Simulation summary

HSE06 on r²SCAN geometries predicts that an O atom (bonded to 1 Ga and 2 Zn; 3.88 Å from the defect) at an O vacancy holding one H (charge +1; as H on metal; the missing O was bonded to 1 Ga and 3 Zn; nearest metals Ga at 1.8 Å, Zn at 1.9 Å, Zn at 2.9 Å, Zn at 3.1 Å and Ga at 3.3 Å) in amorphous InGaZnO4 (cooled at 3 K/ps) (remark: such values missed their lab check; a learned potential made the glass; includes a lasting rearrangement of the glass) has a quadrupole coupling C_Q of ¹⁷O of 3.21 MHz.